DFT results

AgGa3As2Se2 (P-4m2) by r2SCAN+D3(BJ)-ATM => mean atomic volume 24 Å3/atom
TaNb5 (Cmmm) by HSE06 => mean atomic volume 18 Å3/atom